- Na$_4$Ca$_4$As$_3$P in P$\bar{4}$3m: PBEsol shear modulus (Hill average) 22.84 GPa, Young's modulus (Hill average) 56.68 GPa, highest zone-centre vibration of the computed cell 244.7 cm⁻¹, energy of mixing from NaCaP and NaCaAs in the F-43m structure 1.393 meV/atom, Poisson's ratio (Hill average) 0.241, longitudinal speed of sound in a polycrystal 5.031 km/s
- MgHg2TeSSe in P21: PET-MAD-S 1.6 (machine-learned potential) shear modulus (Hill average) 14.65 GPa, Young's modulus (Hill average) 39.71 GPa, Poisson's ratio (Hill average) 0.355, longitudinal speed of sound in a polycrystal 3.220 km/s, transverse speed of sound in a polycrystal 1.526 km/s, elastic Debye temperature 165.9 K